Relaxed structures from a DFT study of Ti(cyclo[CCHCHCHCHCH]) adsorbed on Si/Ti-terminated C54-TiSi2(131) (axes a < b < c)

They can include metastable forms and reference structures, such as a clean host or a free molecule. Learned potentials proposed many of the starting structures, and made any amorphous part.

A slab (C6H5Si48Ti25), relaxed in rev-vdW-DF2 with the first 36 atoms held:
84
Lattice="11.2998 0 0 -0.3276 9.7828 0 0 0 25" pbc="T T F"
Ti 2.534 0.134 6.02
Si -0.004 1.211 6
Si 8.731 2.317 6.04
Ti 6.192 3.394 6.02
Si 3.653 4.472 6
Si 1.088 5.578 6.04
Ti 9.849 6.655 6.02
Si 7.311 7.733 6
Si 4.746 8.839 6.04
Si 6.667 0.95 6.575
Si 4.103 2.057 6.615
Ti 1.564 3.134 6.596
Si 10.325 4.211 6.575
Si 7.76 5.317 6.615
Ti 5.221 6.395 6.596
Si 2.682 7.472 6.575
Si 0.117 8.578 6.615
Ti 8.879 9.656 6.596
Si 4.083 0.167 8.302
Si 1.518 1.274 8.342
Ti 10.279 2.351 8.322
Si 7.74 3.428 8.302
Si 5.175 4.535 8.342
Ti 2.636 5.612 8.322
Si 0.098 6.689 8.302
Si 8.832 7.796 8.342
Ti 6.294 8.873 8.322
Si 8.189 1.013 8.918
Ti 5.651 2.09 8.898
Si 3.112 3.168 8.878
Si 0.547 4.274 8.918
Ti 9.308 5.351 8.898
Si 6.769 6.428 8.878
Si 4.204 7.535 8.918
Ti 1.666 8.612 8.898
Si 10.427 9.69 8.878
Ti 3.031 1.323 10.647
Si 0.514 2.384 10.615
Si 4.17 5.668 10.615
Si 7.831 8.92 10.635
Si 5.605 0.234 10.659
Si 9.259 3.518 10.684
Ti 6.705 4.581 10.669
Si 1.611 6.777 10.679
Ti 10.373 7.845 10.658
Si 7.203 2.134 11.175
Si 4.584 3.291 11.226
Ti 2.084 4.313 11.212
Si 10.885 5.405 11.182
Si 8.278 6.517 11.237
Si 3.224 8.671 11.189
Si 0.947 0 11.315
Ti 9.723 1.051 11.282
Ti 5.735 7.574 11.292
Si 4.579 1.344 12.729
Ti 10.816 3.541 12.886
Si 8.314 4.543 12.949
Ti 3.148 6.784 12.876
Si 0.704 7.8 12.932
Si 9.38 8.943 12.932
Ti 7.119 0.28 12.975
Si 1.978 2.473 12.976
Si 5.594 5.681 12.968
Ti 6.169 3.204 13.416
Ti 9.871 6.503 13.448
Si 7.388 7.428 13.383
Ti 2.559 0.012 13.459
Si 0.038 1.047 13.545
Si 8.774 2.214 13.52
Si 3.604 4.303 13.519
Si 1.099 5.38 13.531
Si 4.672 8.68 13.564
C 7.587 1.729 14.94
Ti 5.363 0.967 15.053
H 7.922 9.432 15.106
H 6.79 3.783 15.359
C 7.525 0.39 15.462
C 6.636 2.693 15.56
C 6.713 0.034 16.593
C 5.973 2.354 16.793
H 6.397 8.788 16.95
C 6.017 1.044 17.3
H 5.374 3.118 17.29
H 5.449 0.79 18.196

A slab (C6H5Si48Ti25), relaxed in rev-vdW-DF2 with the first 36 atoms held:
84
Lattice="11.2998 0 0 -0.3276 9.7828 0 0 0 25" pbc="T T F"
Ti 2.534 0.134 6.02
Si -0.004 1.211 6
Si 8.731 2.317 6.04
Ti 6.192 3.394 6.02
Si 3.653 4.472 6
Si 1.088 5.578 6.04
Ti 9.849 6.655 6.02
Si 7.311 7.733 6
Si 4.746 8.839 6.04
Si 6.667 0.95 6.575
Si 4.103 2.057 6.615
Ti 1.564 3.134 6.596
Si 10.325 4.211 6.575
Si 7.76 5.317 6.615
Ti 5.221 6.395 6.596
Si 2.682 7.472 6.575
Si 0.117 8.578 6.615
Ti 8.879 9.656 6.596
Si 4.083 0.167 8.302
Si 1.518 1.274 8.342
Ti 10.279 2.351 8.322
Si 7.74 3.428 8.302
Si 5.175 4.535 8.342
Ti 2.636 5.612 8.322
Si 0.098 6.689 8.302
Si 8.832 7.796 8.342
Ti 6.294 8.873 8.322
Si 8.189 1.013 8.918
Ti 5.651 2.09 8.898
Si 3.112 3.168 8.878
Si 0.547 4.274 8.918
Ti 9.308 5.351 8.898
Si 6.769 6.428 8.878
Si 4.204 7.535 8.918
Ti 1.666 8.612 8.898
Si 10.427 9.69 8.878
Si 0.52 2.376 10.623
Si 9.284 3.462 10.607
Ti 6.711 4.558 10.613
Si 4.171 5.662 10.584
Si 7.827 8.93 10.627
Si 5.584 0.271 10.708
Ti 3.048 1.334 10.676
Si 1.616 6.788 10.699
Ti 10.365 7.845 10.677
Si 7.209 2.138 11.221
Ti 2.095 4.304 11.205
Si 10.898 5.394 11.152
Si 8.251 6.535 11.25
Si 3.232 8.679 11.194
Ti 9.721 1.038 11.304
Si 4.619 3.257 11.294
Ti 5.748 7.591 11.289
Si 0.627 9.772 11.278
Si 8.329 4.524 12.634
Si 5.529 5.63 12.759
Ti 7.126 0.282 12.919
Ti 10.785 3.509 12.868
Ti 3.145 6.802 12.899
Si 4.681 1.341 12.995
Si 1.994 2.475 12.963
Si 0.675 7.802 12.977
Si 9.288 8.939 13.02
Ti 9.821 6.424 13.424
Ti 2.538 0.008 13.454
Si 0.022 1.005 13.478
Ti 6.253 3.345 13.522
Si 1.059 5.386 13.468
Si 4.665 8.728 13.54
Si 8.759 2.108 13.648
Si 3.558 4.318 13.556
Si 7.282 7.597 13.569
Ti 8.787 4.295 15.019
C 7.796 6.444 15.015
H 5.845 5.396 15.221
H 9.787 7.331 15.406
C 6.9 5.371 15.51
C 9.092 6.491 15.645
C 7.229 4.635 16.695
C 9.455 5.637 16.735
H 6.482 3.962 17.117
H 10.47 5.687 17.127
C 8.503 4.741 17.285
H 8.773 4.101 18.125

A slab (C6H5Si48Ti25, net moment 1 μB), relaxed in rev-vdW-DF2 with the first 36 atoms held:
84
Lattice="11.2998 0 0 -0.3276 9.7828 0 0 0 25" pbc="T T F"
Ti 2.534 0.134 6.02
Si -0.004 1.211 6
Si 8.731 2.317 6.04
Ti 6.192 3.394 6.02
Si 3.653 4.472 6
Si 1.088 5.578 6.04
Ti 9.849 6.655 6.02
Si 7.311 7.733 6
Si 4.746 8.839 6.04
Si 6.667 0.95 6.575
Si 4.103 2.057 6.615
Ti 1.564 3.134 6.596
Si 10.325 4.211 6.575
Si 7.76 5.317 6.615
Ti 5.221 6.395 6.596
Si 2.682 7.472 6.575
Si 0.117 8.578 6.615
Ti 8.879 9.656 6.596
Si 4.083 0.167 8.302
Si 1.518 1.274 8.342
Ti 10.279 2.351 8.322
Si 7.74 3.428 8.302
Si 5.175 4.535 8.342
Ti 2.636 5.612 8.322
Si 0.098 6.689 8.302
Si 8.832 7.796 8.342
Ti 6.294 8.873 8.322
Si 8.189 1.013 8.918
Ti 5.651 2.09 8.898
Si 3.112 3.168 8.878
Si 0.547 4.274 8.918
Ti 9.308 5.351 8.898
Si 6.769 6.428 8.878
Si 4.204 7.535 8.918
Ti 1.666 8.612 8.898
Si 10.427 9.69 8.878
Si 5.617 0.239 10.648
Si 0.499 2.398 10.616
Si 4.176 5.645 10.624
Si 7.838 8.896 10.603
Ti 3.043 1.344 10.705
Si 9.245 3.517 10.682
Ti 6.711 4.591 10.668
Si 1.612 6.788 10.688
Ti 10.361 7.851 10.68
Ti 9.727 1.033 11.192
Si 7.224 2.137 11.191
Ti 2.089 4.304 11.206
Si 10.883 5.404 11.173
Ti 5.749 7.556 11.21
Si 3.249 8.686 11.196
Si 0.949 0.005 11.275
Si 4.629 3.25 11.318
Si 8.267 6.52 11.282
Ti 7.143 0.239 12.855
Si 4.711 1.244 12.936
Ti 10.768 3.536 12.89
Si 8.333 4.545 12.88
Ti 3.14 6.817 12.885
Si 0.69 7.814 12.931
Si 1.926 2.499 13.033
Si 5.632 5.727 12.999
Si 9.286 8.984 12.965
Ti 9.86 6.518 13.449
Ti 2.548 0.044 13.476
Si 11.233 1.05 13.481
Si 8.756 2.058 13.5
Si 1.067 5.384 13.497
Si 7.274 7.551 13.497
Si 4.784 8.606 13.541
Ti 6.209 3.22 13.614
Si 3.567 4.401 13.553
Ti 3.679 2.36 15.052
H 6.396 0.884 15.691
C 5.739 2.976 15.671
C 5.663 1.597 16.085
H 4.939 4.952 16.22
C 4.849 3.876 16.378
C 4.591 1.095 16.837
H 4.496 0.022 17.018
C 3.822 3.394 17.205
C 3.604 1.997 17.337
H 3.103 4.091 17.641
H 2.745 1.622 17.893

A slab (C6H5Si48Ti25), relaxed in rev-vdW-DF2 with the first 36 atoms held:
84
Lattice="11.2998 0 0 -0.3276 9.7828 0 0 0 25" pbc="T T F"
Ti 2.534 0.134 6.02
Si -0.004 1.211 6
Si 8.731 2.317 6.04
Ti 6.192 3.394 6.02
Si 3.653 4.472 6
Si 1.088 5.578 6.04
Ti 9.849 6.655 6.02
Si 7.311 7.733 6
Si 4.746 8.839 6.04
Si 6.667 0.95 6.575
Si 4.103 2.057 6.615
Ti 1.564 3.134 6.596
Si 10.325 4.211 6.575
Si 7.76 5.317 6.615
Ti 5.221 6.395 6.596
Si 2.682 7.472 6.575
Si 0.117 8.578 6.615
Ti 8.879 9.656 6.596
Si 4.083 0.167 8.302
Si 1.518 1.274 8.342
Ti 10.279 2.351 8.322
Si 7.74 3.428 8.302
Si 5.175 4.535 8.342
Ti 2.636 5.612 8.322
Si 0.098 6.689 8.302
Si 8.832 7.796 8.342
Ti 6.294 8.873 8.322
Si 8.189 1.013 8.918
Ti 5.651 2.09 8.898
Si 3.112 3.168 8.878
Si 0.547 4.274 8.918
Ti 9.308 5.351 8.898
Si 6.769 6.428 8.878
Si 4.204 7.535 8.918
Ti 1.666 8.612 8.898
Si 10.427 9.69 8.878
Si 0.518 2.376 10.621
Si 4.181 5.648 10.617
Si 7.815 8.916 10.597
Si 5.582 0.263 10.673
Ti 3.045 1.328 10.679
Si 9.241 3.533 10.678
Ti 6.702 4.608 10.693
Si 1.634 6.756 10.654
Ti 10.364 7.85 10.689
Ti 9.726 1.069 11.21
Si 7.213 2.15 11.17
Ti 2.091 4.287 11.202
Si 10.899 5.396 11.183
Ti 5.724 7.574 11.215
Si 3.232 8.659 11.181
Si 4.617 3.255 11.275
Si 8.251 6.546 11.313
Si 0.622 9.775 11.309
Ti 7.126 0.244 12.846
Si 4.669 1.28 12.935
Ti 10.79 3.506 12.881
Si 8.326 4.562 12.932
Ti 3.176 6.78 12.883
Si 9.271 9.027 12.939
Si 1.973 2.455 12.982
Si 0.749 7.76 12.956
Si 5.768 5.78 13.073
Si 3.634 4.294 13.448
Ti 9.895 6.556 13.444
Si 8.673 2.129 13.467
Ti 6.199 3.255 13.452
Si 1.131 5.342 13.519
Si 4.726 8.654 13.513
Ti 2.197 9.754 13.453
Si -0.014 1.105 13.753
Si 7.359 7.616 13.782
Ti 10.778 8.595 15.064
C 8.649 7.662 15.306
H 9.59 5.659 15.418
H 7.98 9.726 15.621
C 9.655 6.724 15.737
C 8.694 8.963 15.938
C 10.601 7.056 16.766
H 0.08 6.333 17.014
C 9.608 9.275 16.977
H 9.898 0.475 17.446
C 10.559 8.318 17.396
H -0.016 8.568 18.172

A slab (C6H5Si48Ti25), relaxed in rev-vdW-DF2 with the first 36 atoms held:
84
Lattice="11.2998 0 0 -0.3276 9.7828 0 0 0 25" pbc="T T F"
Ti 2.534 0.134 6.02
Si -0.004 1.211 6
Si 8.731 2.317 6.04
Ti 6.192 3.394 6.02
Si 3.653 4.472 6
Si 1.088 5.578 6.04
Ti 9.849 6.655 6.02
Si 7.311 7.733 6
Si 4.746 8.839 6.04
Si 6.667 0.95 6.575
Si 4.103 2.057 6.615
Ti 1.564 3.134 6.596
Si 10.325 4.211 6.575
Si 7.76 5.317 6.615
Ti 5.221 6.395 6.596
Si 2.682 7.472 6.575
Si 0.117 8.578 6.615
Ti 8.879 9.656 6.596
Si 4.083 0.167 8.302
Si 1.518 1.274 8.342
Ti 10.279 2.351 8.322
Si 7.74 3.428 8.302
Si 5.175 4.535 8.342
Ti 2.636 5.612 8.322
Si 0.098 6.689 8.302
Si 8.832 7.796 8.342
Ti 6.294 8.873 8.322
Si 8.189 1.013 8.918
Ti 5.651 2.09 8.898
Si 3.112 3.168 8.878
Si 0.547 4.274 8.918
Ti 9.308 5.351 8.898
Si 6.769 6.428 8.878
Si 4.204 7.535 8.918
Ti 1.666 8.612 8.898
Si 10.427 9.69 8.878
Si 0.502 2.392 10.623
Si 4.178 5.654 10.632
Ti 10.396 7.807 10.601
Si 7.804 8.914 10.558
Si 5.585 0.273 10.689
Ti 3.023 1.335 10.705
Si 9.247 3.541 10.703
Ti 6.704 4.596 10.712
Si 1.627 6.763 10.679
Ti 9.712 1.073 11.177
Si 7.223 2.151 11.182
Ti 2.092 4.286 11.208
Si 10.895 5.389 11.218
Si 3.237 8.667 11.178
Si 0.916 0 11.283
Si 4.611 3.259 11.275
Si 8.28 6.526 11.319
Ti 5.746 7.573 11.266
Si 9.307 8.836 12.63
Ti 7.131 0.257 12.866
Si 4.661 1.312 12.946
Ti 10.778 3.509 12.909
Ti 3.146 6.791 12.893
Si 0.718 7.777 12.857
Si 1.954 2.47 13.003
Si 8.357 4.553 12.979
Si 5.661 5.714 13.035
Ti 2.526 0.006 13.431
Si 11.097 0.942 13.539
Ti 6.22 3.257 13.458
Si 3.61 4.304 13.488
Si 1.133 5.33 13.532
Si 4.673 8.703 13.495
Si 8.755 2.009 13.611
Ti 9.901 6.559 13.626
Si 7.209 7.605 13.563
Ti 8.756 9.178 14.964
C 9.961 7.361 15.625
H 0.462 8.579 15.691
H 8.076 6.333 16.107
C 10.742 8.471 16.075
C 8.68 7.226 16.284
C 10.215 9.51 16.869
H 11.146 0.608 17.093
C 8.138 8.249 17.08
C 8.871 9.446 17.305
H 7.115 8.165 17.453
H 8.756 0.485 17.867
